TaWSSe<sub>3</sub> (P3m1, No. 156)
functional: r2SCAN+rVV10
remark: doubtful: it includes the strain energy of another functional's geometry
formation energy: -0.81 eV atom⁻¹

TaNbMo<sub>2</sub>P<sub>4</sub> (Pmm2, No. 25)
functional: MACE-MPA-0 (machine-learned potential)
formation energy: -0.78 eV atom⁻¹

Y<sub>2</sub>InN<sub>3</sub> (C2/c, No. 15)
functional: rev-vdW-DF2
remark: doubtful: it includes the strain energy of another functional's geometry
formation energy: -1.27 eV atom⁻¹

δ-tantalum(III) nitride (Fm-3m, No. 225)
functional: WC
remark: doubtful: it includes the strain energy of another functional's geometry
formation energy: -1.04 eV atom⁻¹
lab value: TaN (hexagonal): formation enthalpy = -251 kJ/mol (298 K)

Rb<sub>4</sub>K<sub>2</sub>Fe<sub>2</sub>O<sub>5</sub> (C2/m, No. 12)
functional: PBE+U
formation energy: -1.47 eV atom⁻¹

BaIrAgIn<sub>2</sub> (I4mm, No. 107)
functional: PET-MAD-S 1.6 (machine-learned potential)
formation energy: -0.34 eV atom⁻¹

K<sub>4</sub>CuAs<sub>2</sub> (R-3m, No. 166)
functional: GGA-PBEsol
formation energy: -0.29 eV atom⁻¹

BaAl<sub>2</sub>ZrO<sub>6</sub> (P4/mmm, No. 123)
functional: r²SCAN
formation energy: -3.16 eV atom⁻¹

Co<sub>2</sub>Ru<sub>2</sub>O<sub>7</sub> (Fd-3m, No. 227)
functional: PBE+U
formation energy: -1.28 eV atom⁻¹

2H-SiC (P63mc)
functional: LDA
formation energy: -0.27 eV atom⁻¹
lab value: SiC (phase not stated): formation enthalpy = -66.2 kJ/mol, or -0.343 eV/atom (298 K)

Ag<sub>2</sub>CuIn (I-4m2, No. 119)
functional: MACE-MPA-0 (machine-learned potential)
formation energy: 0.02 eV atom⁻¹

β-iron monoboride (Pnma, No. 62)
functional: GGA-PBE
formation energy: -0.37 eV atom⁻¹
lab value: formation enthalpy = -70 kJ/mol, or -0.363 eV/atom (approximate value)